First-principles data

| compound | theory | distance to the nearest Rh atom (at its lowest site) [Å] | height above the clean surface's outermost atom (at its lowest site) [Å] | Bader charge (at its lowest site) [e] | magnitude of its Hirshfeld spin moment (at its lowest site) [μB] | energy in the hcp hollow less that in the fcc hollow [eV] |
|---|---|---|---|---|---|---|
| adsorbed Co monomer on compressively strained Rh(111) (1.5%, biaxial) | DFT-PBEsol | 2.33 | 1.75 | 0.33 | 2.15 | -0.044 |